Compound, Symmetry, Case, Theory, Result
tetragonal LaNi2Si2(101), "I4/mmm, #139", "Si-terminated, with Ni beneath", r²SCAN, specific surface energy 1.44 J/m^2
monoclinic Hf3SnO8, "P2, #3", Hf self-interstitial (Hf_i), HSE, (4+/2+) level relative to the valence band maximum 2.98 eV; (4+/2+) level's depth below the conduction band minimum 2.53 eV
triclinic Ba2V2O7(010), "P-1, #2", "O-terminated, with VO beneath, from the bulk band edges", HSE, electron affinity χ 2.75 eV
tetragonal Cd2SnSiP4(110), "I-4, #82", "P-terminated, with CdSn beneath, from the bulk band edges", r²SCAN, E_vac − E_VBM 5.46 eV